{"compound": "indium phosphate", "space_group": "#65", "method": "SevenNet-l3i5 (machine-learned potential)", "lowest optical phonon at the zone centre (negative if imaginary) [cm⁻¹]": -107.3}
{"compound": "LaCuO3", "space_group": "R-3c", "system": "+1.2% uniaxial strain along [11-20]", "method": "PBEsol", "lowest optical phonon at the zone centre (negative if imaginary) [cm⁻¹]": 89.33}
{"compound": "Mn8CN", "space_group": "#225", "method": "HSE06", "lowest optical phonon at the zone centre (negative if imaginary) [cm⁻¹]": 107.0}
{"compound": "Al2In2N2PAs", "space_group": "#25", "method": "r²SCAN", "lowest optical phonon at the zone centre (negative if imaginary) [cm⁻¹]": 87.33}
{"compound": "rock-salt barium telluride", "system": "+1.5% isotropic strain within the (001) plane", "method": "PBEsol", "lowest optical phonon at the zone centre (negative if imaginary) [cm⁻¹]": 85.25, "mean lattice thermal conductivity at 300 K [W/(m K)]": 6.317, "lattice thermal conductivity across the c axis at 300 K [W/(m K)]": 5.765, "lattice thermal conductivity along the c axis at 300 K [W/(m K)]": 7.420, "mean lattice thermal conductivity at 300 K with a single isotope of each element [W/(m K)]": 6.472}
{"compound": "LaIr2P2", "space_group": "#139", "system": "at a pressure of 6 GPa", "method": "vdW-DF2", "lowest optical phonon at the zone centre (negative if imaginary) [cm⁻¹]": 69.09}
{"compound": "CdHgZn2S4", "space_group": "#160", "method": "MACE-MPA-0 (machine-learned potential)", "lowest optical phonon at the zone centre (negative if imaginary) [cm⁻¹]": 27.51}
{"compound": "HfZrMo2Si2", "space_group": "#107", "method": "r²SCAN", "lowest optical phonon at the zone centre (negative if imaginary) [cm⁻¹]": 116.3}
{"compound": "Pb3Si5Ge8", "space_group": "#160", "method": "PBEsol", "lowest optical phonon at the zone centre (negative if imaginary) [cm⁻¹]": 20.81}
{"compound": "AgCo7", "space_group": "#123", "method": "r²SCAN", "lowest optical phonon at the zone centre (negative if imaginary) [cm⁻¹]": 74.32}
{"compound": "Ga5AlP4Sb2", "space_group": "#25", "system": "-1.5% isotropic strain within the (001) plane", "method": "r²SCAN", "lowest optical phonon at the zone centre (negative if imaginary) [cm⁻¹]": 51.18}
{"compound": "MgPb2I6", "space_group": "#12", "system": "uniaxial [010] strain of +1.5%", "method": "rVV10", "lowest optical phonon at the zone centre (negative if imaginary) [cm⁻¹]": 13.38}
{"compound": "Ag2AlAsS4", "space_group": "#1", "system": "+2.4% isotropic strain within the (001) plane", "method": "PET-MAD-S 1.6 (machine-learned potential)", "lowest optical phonon at the zone centre (negative if imaginary) [cm⁻¹]": 28.93}
{"compound": "Ag2ScGe", "space_group": "#123", "method": "PBEsol", "lowest optical phonon at the zone centre (negative if imaginary) [cm⁻¹]": 72.36}
{"compound": "LaRu2SiAs", "space_group": "I4mm", "system": "-1% biaxial strain in the (001) plane", "method": "PBEsol", "lowest optical phonon at the zone centre (negative if imaginary) [cm⁻¹]": 122.1}
{"compound": "Ba3B2Ti3O12", "space_group": "#189", "method": "r2SCAN+D3(BJ)-ATM", "lowest optical phonon at the zone centre (negative if imaginary) [cm⁻¹]": -140.7, "mean electronic relative permittivity": 4.591, "long-wavelength refractive index (mean over directions)": 2.143, "birefringence (extraordinary less ordinary index)": 0.176}
{"compound": "Ba5In", "space_group": "#123", "system": "-1.2% isotropic strain within the (100) plane", "method": "PBEsol", "lowest optical phonon at the zone centre (negative if imaginary) [cm⁻¹]": 24.49}
{"compound": "Ru2Ni3Ag", "space_group": "P4/mmm", "method": "r²SCAN", "lowest optical phonon at the zone centre (negative if imaginary) [cm⁻¹]": 86.81}
{"compound": "LaAlSe2", "space_group": "#31", "method": "HSE06", "lowest optical phonon at the zone centre (negative if imaginary) [cm⁻¹]": 62.48}
{"compound": "hexagonal barium iodide", "method": "PBEsol", "lowest optical phonon at the zone centre (negative if imaginary) [cm⁻¹]": 34.67, "mean electronic relative permittivity": 4.686, "long-wavelength refractive index (mean over directions)": 2.165, "birefringence (extraordinary less ordinary index)": -0.036}
{"compound": "SrAg2O2", "space_group": "#164", "method": "HSE06", "lowest optical phonon at the zone centre (negative if imaginary) [cm⁻¹]": 77.00}
{"compound": "Lu3Si2N3O4", "space_group": "#119", "method": "MACE-MPA-0 (machine-learned potential)", "lowest optical phonon at the zone centre (negative if imaginary) [cm⁻¹]": 40.74}
{"compound": "RuCo2Ni2", "space_group": "#166", "system": "-0.8% isotropic strain within the (0001) plane", "method": "PBEsol", "lowest optical phonon at the zone centre (negative if imaginary) [cm⁻¹]": 87.91}
{"compound": "CdHfSb", "space_group": "P4/nmm", "method": "PET-OMat-S (machine-learned potential)", "lowest optical phonon at the zone centre (negative if imaginary) [cm⁻¹]": 65.27}